First-principles data

crystal, case, method, remark, "average cant angle of the tails, measured from the surface normal [°]"
bare wurtzite ZnO(10-10), "ordered monolayer of the carboxylic acid C19H38O2 (R-COOH → RCOO* + H*, R = octadecyl, H* on a surface anion), 4.47 × 10¹⁴ molecules/cm², 3 per cell", rev-vdW-DF2, this kind of calculation missed its lab check; such tilts were far too large, 37.7
"bare CoSi2(111), ending in a Si-Co-Si trilayer", "ordered monolayer of the amine C6H7N (R-NH2 → RNH2*, R = phenyl), 4.1 × 10¹⁴ molecules/cm², 2 per cell", rev-vdW-DF2, this kind of calculation missed its lab check; such tilts were far too large; not every molecule is bonded to the surface, 39